DFT results

In the lab, Ba1 Br1 Cl1 (Pnma) shows a density of 4.5 g/cm³ (Eu-doped). HSE gives Ba1 Br1 Cl1 (R-3m, No. 166) an a-axis length of 5.323 Å, a cell length c of 26.27 Å, a ρ of 3.905 g/cm3 and an average nearest-neighbor distance ⟨dNN⟩ of 3.185 Å.
Experimentally, Nb2C (P-3m1) has a = 3.122, c = 4.964 Å (Mo2C type) and a density of 7.85 g/cm³ (Mo2C type, x-ray). r²SCAN gives niobium hemicarbide (Nb2C) (P-3m1, No. 164) an a-axis length of 3.133 Å, a cell length c of 4.982 Å, a ρ of 7.754 g/cm3, an average nearest-neighbor distance ⟨dNN⟩ of 2.197 Å, a minimum first-shell distance around Nb of 2.197 Å and a maximum first-shell Nb–neighbour separation r_max of 2.197 Å.
r²SCAN predicts that B4 Ta2 V1 (Immm, No. 71) has an a-axis length of 3.081 Å, a lattice parameter b of 3.225 Å, a cell length c of 13.83 Å, a ρ of 11.03 g/cm3 and an average nearest-neighbor distance ⟨dNN⟩ of 2.009 Å.
Measurements on SrO (Fm-3m) find a = 5.13 Å (NaCl type (B1)) and a density of 5.04 g/cm³. r²SCAN gives rock salt strontium monoxide an a-axis length of 5.169 Å, a ρ of 4.982 g/cm3, an average nearest-neighbor distance ⟨dNN⟩ of 2.585 Å, a minimum first-shell distance around Sr of 2.585 Å and a maximum first-shell Sr–neighbour separation r_max of 2.585 Å.
Measurements on SrSe (Fm-3m) find a = 6.23 Å (cF8) and a density of 4.54 g/cm³. GGA-PBEsol predicts that rock-salt SrSe (Fm-3m) has an a-axis length of 6.195 Å, a ρ of 4.653 g/cm3, an average nearest-neighbor distance ⟨dNN⟩ of 3.098 Å and an average distance from Sr to its 6 nearest neighbors of 3.098 Å.
r²SCAN predicts that Ge2 Si2 Ta1 W1 (Cmmm, No. 65) has an a-axis length of 4.671 Å, a lattice parameter b of 8.124 Å, a cell length c of 4.658 Å, a ρ of 10.64 g/cm3 and an average nearest-neighbor distance ⟨dNN⟩ of 2.667 Å.
r²SCAN predicts that C2 Hf1 Si1 (P6_3mc, No. 186) (under an applied pressure of 7.5 GPa) has an a-axis length of 3.315 Å, a cell length c of 10.59 Å, a ρ of 7.598 g/cm3, an average nearest-neighbor distance ⟨dNN⟩ of 1.923 Å, a minimum first-shell distance around Hf of 2.055 Å and a maximum first-shell Hf–neighbour separation r_max of 2.205 Å.
r²SCAN gives ordered In0.2Al0.8Sb (Imm2, No. 44) (+3% (001) biaxial strain) an a-axis length of 4.553 Å, a lattice parameter b of 22.76 Å, a cell length c of 6.061 Å, a ρ of 4.398 g/cm3, an average nearest-neighbor distance ⟨dNN⟩ of 2.713 Å and a minimum first-shell distance around In of 2.824 Å.